compound, symmetry, theory, volume per atom [Å3/atom]
Ta2NbB4, Immm, DFT (PBE), 10
Sc4Ni5Sn4, #215, DFT (PBE), 18